Computed values

According to r²SCAN, PuSn2 (space group I41/amd) has an E$_{form}$ of -0.48 eV/atom.
At the r2SCAN+U level, Sr2MnTiO5 (space group Ima2) shows an E$_{form}$ of -3.02 eV/atom.
At the HSEsol level, triclinic PbMg$_{3}$Cd$_{8}$Te$_{12}$ (space group P1) shows an E$_{form}$ of -0.61 eV/atom.
According to r²SCAN, orthorhombic Sc$_{6}$SbS$_{4}$ (space group Cmcm) has an E$_{form}$ of -1.77 eV/atom.